DFT results

harmonic transition-state theory on RPBE//rev-vdW-DF2 gives OH* → H* + O* on Ir(111) a lg(k_fwd/s⁻¹) at 200 °C of 4.2, a lg(k_fwd/s⁻¹) at 300 °C of 5.8, a lg(k_fwd/s⁻¹) at 400 °C of 6.8 and a common logarithm of the rate constant of the back reaction in s⁻¹ per site, at 300 °C and unit coverages of 3.2. HSE06 ΔSCF on r²SCAN geometries predicts that an O atom (neighbours Ga at 1.84 Å (which has 4 O), In at 2.08 Å (5 O), In at 2.18 Å (5 O)) in InGaZnO4 in a low-density amorphous state at 5.24 g/cm³ (pristine structure from quench run 6) (remark: not checked against measurements; a learned potential made the glass) has a core-electron binding energy shift ΔCEBE of O 1s from the O mean in the defect-free film of 0.42 eV. transition-state theory on rev-vdW-DF2//r²SCAN+rVV10 predicts that bis(ethylcyclopentadienyl)ruthenium adsorbed on a full inhibitor layer of pyridine (bound by pyridine + H* → C5H6N*; 1.4 per nm²) on amorphous TiO2 surface with an OH density of 4.1 nm⁻² (lateral cell area: 1.46 nm²) (remark: not checked against measurements; one patch of a glass that a learned potential made; the reference layer relaxed to a lower form; with estimated vibrations) has an Arrhenius Ea for molecular desorption at 250 °C of 0.71 eV, a base-10 logarithm of the rate constant for desorption of the intact molecule in s⁻¹ at 150 °C of 9.7, a base-10 logarithm of the rate constant for desorption of the intact molecule in s⁻¹ at 250 °C of 11.4 and a base-10 logarithm of the rate constant for desorption of the intact molecule in s⁻¹ at 350 °C of 12.5. GGA-PBEsol predicts that the band of the antisymmetric C-H stretch of CH3 bonded to O (6 modes per cell) at the reacting site after the step O-H* + Hf(OMe)4 → O-Hf(OMe)3* + MeOH on hydroxylated monoclinic HfO2(-111) slab carrying 2.3 bridging and 2.3 terminal OH groups per square nanometer (lateral cell size 1.3 nm²) (remark: not checked against measurements; the product may have lower forms) has an IR intensity per cell with the field normal to the surface of 13 km/mol. r²SCAN+rVV10 gives the Ag(111)/w-AlN(0001)/Ag(111) capacitor in short circuit (idealized single-domain stack with sharp interfaces, film of 8 cation planes, its in-plane lattice imposed on cubic close-packed Ag) (remark: not checked against measurements; the electrode is strained by up to 5.3%; an electrode reconstructed) an out-of-plane zero-field polarization of the structure at the film center, relative to the layered hexagonal phase of 131.5 μC/cm², a D at the film center of 128.4 μC/cm² and a mid-film strain along the film normal, referenced to bulk with identical in-plane lattice constants of -0.4 %. HSE06 on r²SCAN geometries gives an In atom (bonded to 5 O; 3.21 Å from the defect) at interstitial H (charge +1; as a hydroxyl; nearest metals In at 2.6 Å, In at 2.7 Å, In at 2.8 Å, Ga at 3.0 Å and In at 3.2 Å) in amorphous In-Ga-Zn-O (In:Ga:Zn = 10:1:1) (remark: such values missed their lab check, which had only other elements; a learned potential made the glass) a quadrupole coupling constant C_Q of ¹¹⁵In of -147 MHz. HSE predicts that an oxygen–gallium divacancy in monoclinic gallium oxide (charge 0, spin 1/2, on the Ga site with 4 O at a mean 1.84 Å and the O site with 3 Ga at a mean 1.91 Å, about Cs symmetry, nucleus: Ga with 4 O at 1.81 to 1.89 Å, 3.29 Å from the atom with the most spin, mean of 2 alike) (remark: the isotropic part lacks core polarization) has an isotropic hf interaction constant a of ⁶⁹Ga of -2.45 MHz and a dipolar hyperfine coupling T(⁶⁹Ga) (A∥ = A_iso + 2T) of 0.43 MHz. detailed balance with unit sticking on r²SCAN+rVV10//rev-vdW-DF2 predicts that SiF2 adsorbed on Ni-terminated δ-Ni2Si(100) (axes b < a < c) (remark: the same calculation in rev-vdW-DF2 missed its lab check on binding energies) has a log10 k_des(200 °C) in s⁻¹ of -11.5, a log10 k_des(300 °C) in s⁻¹ of -6.6 and a log10 k_des(400 °C) in s⁻¹ of -3.3. r²SCAN gives a Mg-on-Si substitution complexed with a C-on-N substitution in beta-silicon nitride (space group No. 176) (charge -1, on the N site with 3 Si at 1.73 Å, atom: Si with 3 N at 1.73 to 1.76 Å and 1 C at 1.82 Å, 1.8 Å from the defect) a Si Bader charge q (ground state) of 3.01 e and a shift in the QTAIM atomic charge of Si from its value in the defect-free crystal of -0.07 e. r²SCAN molecular dynamics gives one impact of a neutral 15 eV Ar atom on rearranged form of amorphous SiO2 with F (incident along the normal, aimed at a point 0.1 Å from the middle of the widest gap between the top atoms, on a line that passes 1.84 Å from F 0.5 Å below the top and 1.56 Å from O 1.2 Å below the top, slab at 0 K) (remark: the total energy wasn't well conserved; one trajectory, not a mean; a learned potential made the glass) a kinetic energy of the remaining atoms at the end of the simulation (621 fs) of 2.36 eV, a potential-energy increase ΔEp in the final frame, at 621 fs of 1.60 eV and an energy transferred to the surrounding solid, modelled by damping, over the full 621 fs trajectory of 11.49 eV. HSE06 on r²SCAN+rVV10 geometries gives a bilayer of H-WSTe (S-W-Te from the bottom) on WSe2 in AbA BcB stacking (stacking listed bottom to top, anions in uppercase, layers strained to a common in-plane lattice constant) (remark: not checked against measurements) an absolute Γ-point VBM position (referenced to the vacuum above) of -3.928 eV, a share of the VBM partial charge density in layer 1 from the bottom of 59 %, a share of the VBM partial charge density in layer 2 from the bottom of 41 %, a vacuum-aligned CBM at fractional position 0.56 along Γ→K (top-side vacuum reference) of -2.849 eV, a layer 1 contribution to the CBM (layers counted from the bottom) of 3 % and a layer 2 contribution to the CBM (layers counted from the bottom) of 97 %. HSE predicts that a Mn-on-Al substitution in ordered In0.125Al0.875N (space group No. 8) (ordered compound, not a random alloy, Wyckoff site 4b, 4 × N at d_avg = 1.90 Å) (remark: this method missed its lab check) has a most positive stable charge state of 2 e and a lower limit of the stable charge states of -1 e. r²SCAN gives a freestanding 1.22 nm (100) film of PtAl (space group No. 198) (thickness 10 atomic layers, two mixed Al/Pt surfaces, each cut 0.92 Å above the underlying Al/Pt layer) a relaxed interlayer distance between layers 1 and 2 from the top of 0.728 Å, a relaxed interlayer distance between layers 2 and 3 from the top of 1.623 Å and a relaxed interlayer distance between layers 3 and 4 from the top of 0.852 Å. RPBE predicts that a threefold-coordinated C atom with one dangling bond and three Si neighbours, near the interface between Al2O3 and 4H-SiC(0001) (0.9 Å into the 4H-SiC from interface 2, the C face, (000-1), of 4H-SiC against Al2O3, total charge 0, reaction: C• + H2 → C-H + H) (remark: one path at one site in one model; the released atom ends up bonded, not free; no saddle lies above both ends; the same calculation in HSE06 missed its lab check) has an apparent reaction barrier measured from the isolated neutral dangling bond and gaseous H2 of 1.29 eV. HSE06-D3(BJ)//r²SCAN+rVV10 predicts that an inhibitor layer of butylphosphonic acid (bound by BuPO3H2 + OH* → PC4H10O3* + H2O) on amorphous Al2O3 with 7.2 OH per nm² (1.11 nm² cell) (remark: r2SCAN+rVV10 missed its lab check on layers' densities and losses; one patch of a glass that a learned potential made; the slab has a lower form) has a mean reaction energy of the molecules added between 0 and 0.9 per nm² of -1.79 eV, a mean reaction energy of the molecules added between 0.9 and 1.8 per nm² of -1.68 eV, a mean reaction energy of the molecules added between 1.8 and 2.7 per nm² of -1.60 eV, a mean reaction energy of the molecules added between 2.7 and 3.6 per nm² of -0.70 eV, a mean reaction energy of the molecules added between 3.6 and 4.5 per nm² of -0.97 eV and a mean reaction energy of the molecules added between 4.5 and 5.4 per nm² of -1.06 eV. optB88-vdW//rev-vdW-DF2 predicts that SiH3 adsorbed on Rh(111) precovered with 4.0 Cl per nm² (1.01 nm² cell) (remark: the same calculation in rev-vdW-DF2 missed its lab check on clean surfaces; an adsorbed state may be short-lived) has a formation energy relative to SiH4(g) and H2(g) of -1.73 eV.